Simulation summary

Compound & Case & Method & Remark & Net s spin on the atom (in its PAW sphere) [electrons] & Net p spin on the atom (in its PAW sphere) [electrons] & Net d spin on the atom (in its PAW sphere) [electrons] \\
\hline
amorphous InGaZnO4 cooled from the melt at 3 K/ps & Ga atom (neighbours O at 1.78, 1.80 and 1.82 Å; nearest metal Ga at 2.55 Å; 1.87 Å from the defect) at an O vacancy (charge +1; the missing O was bonded to 3 Ga; nearest metals Ga at 1.9 Å, Ga at 1.9 Å, Ga at 2.2 Å, Ga at 2.9 Å and Zn at 3.4 Å) & HSE06 on r2SCAN geometries & a learned potential made the glass; this form is never the stable one in HSE06 & 0.017 & 0.065 & 0.030 \\